First-principles data

DFT-r2SCAN gives triclinic Pb2TiOF6 [P1, triclinic] a bulk modulus of 44 GPa.
DFT-r2SCAN gives Pt6SnBi [P4mm] a net magnetic moment of 0.00 μB per atom.
DFT-r2SCAN gives the (021) face of orthorhombic HfGe2 (hafnium digermanide) [Cmcm, orthorhombic] a work function of 4.65 eV.
DFT-r2SCAN gives the cubic ordered IrGa0.5Al0.5 (210) surface [Fm-3m, cubic] a surface energy of 1.92 J/m².
DFT-r2SCAN predicts that tetragonal ordered PdHg0.75Cd0.25 [I4/mmm, tetragonal] has a formation energy of -0.29 eV per atom.
r2SCAN, without spin-orbit coupling, over all directions predicts that tetragonal ordered Sr0.2Ca0.8O [I4/m, tetragonal] has a mean electron effective mass of 0.57 electron masses.
DFT-r2SCAN predicts that orthorhombic Ag2GeO3 (silver metagermanate) [P2_12_12_1, orthorhombic] has a volume of 14.3 Å³ per atom.
DFT-r2SCAN predicts that NaCuSnTeSe [Pnma] has a net magnetic moment of 0.00 μB per atom.